First-principles data

At the DFT-r2SCAN level, MnPt₅Zn₆ (Cmmm, #65) shows a C44 of 78.5 GPa, a C55 of 86.7 GPa and a C66 of 98.3 GPa.
According to r2SCAN+U, Mn3SiO4F2 (Pnma) has a C11 of 169 GPa, a C12 of 84.1 GPa, a C13 of 82.1 GPa, a C22 of 178 GPa, a C23 of 90.2 GPa and a C33 of 193 GPa.
At the r2SCAN+rVV10 level, ScGeTe₃ (P2₁/m, #11) shows a C11 of 68.3 GPa, a C12 of 29.4 GPa, a C13 of 30.8 GPa, a C22 of 62.4 GPa, a C23 of 25.9 GPa and a C33 of 50.2 GPa.
According to DFT-r2SCAN, YCu₂O₄ (I4₁/a, #88) has a C11 of 256 GPa, a C12 of 109 GPa, a C13 of 119 GPa, a C33 of 403 GPa, a C44 of 70.2 GPa and a C66 of 55.7 GPa.
According to DFT-r2SCAN, Rh6B2P (C2/m) has a C46 of -62.6 GPa.
According to DFT-r2SCAN, ScMgZn₂ (P6₃/mmc, #194) has a C11 of 136 GPa, a C12 of 47.9 GPa, a C13 of 25.5 GPa, a C33 of 178 GPa and a C44 of 45.6 GPa.
At the DFT-r2SCAN level, L12 LuAl3 (Pm-3m) shows a C11 of 187 GPa, a C12 of 39.1 GPa and a C44 of 76.7 GPa.
According to DFT-r2SCAN, Cr₂Al (I4/mmm, #139) has a C11 of 255 GPa, a C12 of 68.4 GPa, a C13 of 55.3 GPa, a C33 of 209 GPa, a C44 of 144 GPa and a C66 of 145 GPa.
At the DFT-r2SCAN level, Ti₄MnRu₅ (P4/mmm, #123) shows a C11 of 412 GPa, a C12 of 125 GPa, a C13 of 122 GPa, a C33 of 381 GPa, a C44 of 93.4 GPa and a C66 of 98.2 GPa.
At the DFT-r2SCAN level, δ-strontium metasilicate shows a C45 of 4.3 GPa, a C46 of -0.4 GPa and a C56 of -8.4 GPa.
According to r2SCAN+rVV10, Cu(O2)F3 (P2/m) has a C44 of 10.8 GPa, a C55 of 7.8 GPa, a C66 of 24.6 GPa, a C15 of -1.0 GPa, a C25 of -1.3 GPa and a C35 of 0.5 GPa.
According to DFT-r2SCAN, LaNi3CuAl (P2/m) has a C11 of 188 GPa, a C12 of 97.6 GPa, a C13 of 85.0 GPa, a C22 of 214 GPa, a C23 of 89.4 GPa and a C33 of 174 GPa.
According to DFT-r2SCAN, HoPdBi (F-43m) has a C11 of 142 GPa, a C12 of 63.1 GPa and a C44 of 45.2 GPa.
According to r2SCAN+U, NiV₅(PO₄)₆ (P1, #1) has a C44 of 56.8 GPa, a C55 of 50.8 GPa, a C66 of 48.5 GPa, a C14 of 10.4 GPa, a C15 of -13.2 GPa and a C16 of -3.3 GPa.
At the DFT-r2SCAN level, PtGeS (Pca21) shows a C44 of 70.7 GPa, a C55 of 69.9 GPa and a C66 of 71.6 GPa.
According to DFT-r2SCAN, Mo₁₂Ge₃Si (Pmmm, #47) has a C11 of 472 GPa, a C12 of 149 GPa, a C13 of 149 GPa, a C22 of 470 GPa, a C23 of 149 GPa and a C33 of 471 GPa.
At the r2SCAN+rVV10 level, C₇H₃BrFNO₃ (P2₁, #4) shows a C44 of 9.4 GPa, a C55 of 16.2 GPa, a C66 of 13.8 GPa, a C15 of -6.7 GPa, a C25 of 0.5 GPa and a C35 of -11.0 GPa.
According to DFT-r2SCAN, Zr2Sn (P63/mmc) has a C11 of 202 GPa, a C12 of 88.0 GPa, a C13 of 52.0 GPa, a C33 of 228 GPa and a C44 of 49.9 GPa.
According to r2SCAN+U, CrSb₃(PO₄)₆ (R3, #146) has a C11 of 139 GPa, a C12 of 19.9 GPa, a C13 of 54.2 GPa, a C33 of 119 GPa, a C44 of 60.4 GPa and a C14 of -9.6 GPa.
At the DFT-r2SCAN level, La₂IrGe₂ (C2/m, #12) shows a C11 of 111 GPa, a C12 of 57.3 GPa, a C13 of 47.3 GPa, a C22 of 146 GPa, a C23 of 67.7 GPa and a C33 of 141 GPa.
At the DFT-r2SCAN level, AuScAs₂O₇ (C2, #5) shows a C11 of 152 GPa, a C12 of 44.4 GPa, a C13 of 79.3 GPa, a C22 of 130 GPa, a C23 of 84.8 GPa and a C33 of 153 GPa.
According to r2SCAN+rVV10, Ba₂RuIrSi₂ (P4̄m2, #115) has a C11 of 126 GPa, a C12 of 35.2 GPa, a C13 of 12.1 GPa, a C33 of 24.4 GPa, a C44 of 7.3 GPa and a C66 of 65.6 GPa.
At the r2SCAN+rVV10 level, C₁₂H₁₂BiBr₃N₂ (P1̄, #2) shows a C44 of 2.4 GPa, a C55 of 3.5 GPa, a C66 of 26.5 GPa, a C14 of 0.8 GPa, a C15 of 1.0 GPa and a C16 of 25.4 GPa.
At the r2SCAN+rVV10 level, BaSrPdSi (R3m, #160) shows a C11 of 52.0 GPa, a C12 of 22.9 GPa, a C13 of 4.7 GPa, a C33 of 31.5 GPa, a C44 of 2.3 GPa and a C14 of 1.1 GPa.